Computed values

PET-MAD-S 1.6 (machine-learned potential) predicts that a nanosheet of ordered ZrTe1.5Se0.5 (remark: doubtful: the cell and its end members may not have kept one structure) has an energy of mixing from ZrTe2 and ZrSe2 as such sheets of 4.914 meV/atom.